compound; symmetry; case; method; unit-cell edge length a [Å]; unit-cell parameter c [Å]; average bond length at the dopant site (2 nearest neighbors) [Å]; volume change per atom [%]
PtCoO₂; R3̄m; aluminum on the platinum site (AlPt), 1 in 7; r2SCAN; 2.817; 17.75; 1.917; -0.556